We ran r2SCAN+rVV10 on Zr10Sn3Sb3 (P-62m) and found that its bulk elastic modulus is 112 GPa.
When Er3S4 (Cmmm) is calculated with r2SCAN, the bulk elastic modulus is 74 GPa.
We ran r2SCAN+rVV10 on TiNiSi-type LaPtSn (Pnma) and found that its bulk elastic modulus is 104 GPa.
When V2CuC (P63/mmc) is calculated with r2SCAN, the bulk elastic modulus is 188 GPa.
We ran r2SCAN on ScS (P63/mmc) and found that its bulk elastic modulus is 107 GPa.
We ran r2SCAN+rVV10 on Sb2TeSe2 (R3m) and found that its bulk elastic modulus is 34 GPa.
When Sr2AgAl7 (P4mm) is calculated with r2SCAN, the bulk elastic modulus is 62 GPa.
We ran r2SCAN on ScHf2Ir3 (P4/mmm) and found that its bulk elastic modulus is 194 GPa.
When ZrWN2 (Pnma) is calculated with r2SCAN, the bulk elastic modulus is 302 GPa.
We ran r2SCAN on Zn2OS (I-42d) and found that its bulk elastic modulus is 108 GPa.
We ran r2SCAN on Gd5MgAl4 (P4/mmm) and found that its bulk elastic modulus is 56 GPa.
We ran r2SCAN+U on MgMnHf2O6 (R3) and found that its bulk elastic modulus is 160 GPa.
We ran r2SCAN on Sc3Mn2Ga6 (Pnma) and found that its bulk elastic modulus is 87 GPa.
We ran r2SCAN+rVV10 on BaHgGeTe4 (Ama2) and found that its bulk elastic modulus is 27 GPa.
When Zr2Cr4Si5 (Ibam) is calculated with r2SCAN, the bulk elastic modulus is 125 GPa.
When Y2Pt4AlSi3 (P-4m2) is calculated with r2SCAN, the bulk elastic modulus is 161 GPa.
We ran r2SCAN+D4 on Mo7CS16 (Cm) and found that its bulk elastic modulus is 50 GPa.
When Ag8Cd15Al8TaO32 (I-4) is calculated with r2SCAN, the bulk elastic modulus is 95 GPa.
When MnCo2Ga3 (P-3m1) is calculated with r2SCAN, the bulk elastic modulus is 154 GPa.
We ran r2SCAN on AgCuIn2S4 (I-4) and found that its bulk elastic modulus is 66 GPa.
We ran r2SCAN+rVV10 on K3SbTe3 (P213) and found that its bulk elastic modulus is 13 GPa.
When CuRuO4 (Cmmm) is calculated with r2SCAN, the bulk elastic modulus is 205 GPa.
We ran r2SCAN on CdInAlO4 (Cmcm) and found that its bulk elastic modulus is 161 GPa.
We ran r2SCAN on Th3Tl5 (Cmcm) and found that its bulk elastic modulus is 76 GPa.